DFT results

With HSE06 on r2SCAN geometries, we obtain for an O atom (bonded to 1 In and 2 Ga; 3.55 Å from the defect) at interstitial H (charge -1; as a hydroxyl; nearest metals Ga at 2.6 Å, Zn at 2.6 Å, Zn at 2.8 Å, In at 2.9 Å and In at 3.1 Å) in amorphous InGaZnO4 (remark: such values missed their lab check; a learned potential made the glass; metals trap two of the electrons, and in HSE06 such forms are almost never as stable as charge +1) a quadrupole coupling C_Q of ¹⁷O of 6.22 MHz.
Calculations on the saddle point for the gas-phase MoF6 + Zn(C2H5)2 → Mo(C2H5)F5 + Zn(C2H5)F ligand-exchange reaction (singlet path) with ωB97X-D3(BJ) yield a Mo-F distance (breaking bond) of 1.87 Å, a Mo-F Mayer bond order (breaking bond) of 0.83, a Zn-C distance (breaking bond) of 2.00 Å, a Zn-C Mayer bond order (breaking bond) of 0.77, a Mo-C distance (forming bond) of 3.05 Å and a Mo-C Mayer bond order (forming bond) of 0.30.
With r2SCAN+rVV10, we obtain for brookite TiO2 with 2 Bi substituting for Ti and 1 O vacancy per 16 formula units (lowest arrangement found, stress-free) (remark: this method missed its lab check; the rutile cell can't hold a distortion that may lower it; these methods wrongly put other TiO2 phases below rutile; the brookite cell's phonons weren't tested) an energy relative to the rutile phase of -48.3 meV per formula unit.
With LAK on r2SCAN geometries, we obtain for a Ga atom (bonded to 4 O and 1 H; to 5 O without the defect; 2.04 Å from the defect) at an O vacancy holding one H (charge +1; as H on metal; the missing O was bonded to 3 Ga; nearest metals Ga at 1.7 Å, Ga at 2.0 Å, Ga at 2.0 Å, Ga at 2.9 Å and Ga at 3.1 Å) in amorphous Ga2O3 (remark: such values missed their lab check; a learned potential made the glass) a quadrupole coupling C_Q of ⁷¹Ga of 5.9 MHz.
Calculations on a surface Ru atom (bonded to 9 Ru, and to 2 C and Ru of the adsorbate; level with the adsorbate-free surface's top heavy atom) beside reacted tricarbonyl(1,3-cyclohexadiene)ruthenium (split into C8H8O2Ru (on Ru) and CO (on Ru)) on Ru(0001) (clean surface) (coverage 0.99 per nm²) with r2SCAN ΔSCF on r2SCAN+rVV10 geometries (remark: its lab check passed, but had no case like this; other products may be lower) yield a core-level Ru 3d5/2 binding energy (from the Fermi level, calibrated to one measured line) of 279.81 eV, a core-level Ru 3d5/2 binding-energy shift (relative to the substrate's own line) of -0.18 eV, an initial-state part of the Ru 3d5/2 shift (relative to the substrate's own line) of -0.21 eV and a final-state (screening) part of the Ru 3d5/2 shift (relative to the substrate's own line) of 0.03 eV.
Calculations on the reaction Al (adatom) + Si (top layer) → Al (top layer) + Si (adatom) (an adatom's exchange into the top layer) on biaxially strained (+3.0%) clean Si(001)-(2×1) (2.51 nm² cell) with r2SCAN+rVV10 (remark: not checked against measurements; a bare dimer is flat rather than buckled in some state; its electronic state is in doubt; on this stretched face a flat dimer may be lower) yield a reaction energy of 0.06 eV.
Calculations on the Br-transfer step from adsorbed AlH3Br to the Mo(110) surface, AlH3Br* → AlH3* + Br* with optB88-vdW//rev-vdW-DF2 (remark: this method puts whole depositions too far uphill; a bond is so stretched that an adsorbate may be little more than its pieces) yield a reaction energy (each species adsorbed separately) of -0.36 eV.
Calculations on PtAl2 (platinum dialuminide) (Fm-3m) (stoichiometric crystal) with r2SCAN + transition-state theory with r2SCAN vibrations (remark: this method missed its lab check on diffusion in compounds; a lower path may exist) yield a Arrhenius activation energy at 300 °C of the net-transport (not tracer) diffusivity of Al of 1.92 eV, a log10 of the net-transport (not tracer) diffusivity of Al in cm²/s at 100 °C of -27.3, a log10 of the net-transport (not tracer) diffusivity of Al in cm²/s at 300 °C of -18.3, a log10 of the net-transport (not tracer) diffusivity of Al in cm²/s at 400 °C of -15.8, a prefactor of the net-transport (not tracer) diffusivity of Al of 0.04 cm²/s and an activation volume of the net-transport (not tracer) diffusivity of Al of -0.50 atomic volumes.
Calculations on an isolated C⁰–Br⁰ atom pair (lowest electronic state found, head-on collision, by centre-of-mass energy) with scalar-relativistic LDA (remark: not checked against measurements) yield a distance of closest approach (at 1 eV) of 1.336 Å, a distance of closest approach (at 3 eV) of 1.290 Å, a distance of closest approach (at 10 eV) of 1.182 Å, a distance of closest approach (at 30 eV) of 1.025 Å, a distance of closest approach (at 100 eV) of 0.802 Å and a distance of closest approach (at 300 eV) of 0.576 Å.
With RPBE, we obtain for a single Al adatom on Al(111) with Co in a quarter of its top layer (remark: not checked against measurements; the adatom is partly embedded, or the surface buckles under it; probably depends on the cell's size; the clean slab's structure differs between functionals; the added element's arrangement is assumed) a hopping diffusion barrier in the second easiest direction of 1.360 eV.
Calculations on individual Ir atom on a free-standing 1H-MoS2 monolayer in which O occupies one S site of the upper S plane with r2SCAN+rVV10 (remark: not checked against measurements) yield a barrier to pass through the sheet from where it lands (from above) of 2.28 eV and a barrier to pass through the sheet from where it lands (from below) of 2.87 eV.
With r²SCAN, we obtain for an O atom (bonded to 1 In, 2 Ga and 1 Zn; 2.41 Å from the defect) at interstitial H (charge -1; as H on metal; nearest metals Ga at 1.7 Å, In at 2.1 Å, In at 2.4 Å, Zn at 2.8 Å and In at 3.0 Å) in non-crystalline In–Ga–Zn oxide with [In]:[Ga]:[Zn] = 1:2:1 (remark: such values missed their lab check; a learned potential made the glass; usually not the lowest form at this charge; includes a lasting rearrangement of the glass) a quadrupole coupling C_Q of ¹⁷O of -2.94 MHz and a field-gradient asymmetry η of 0.71.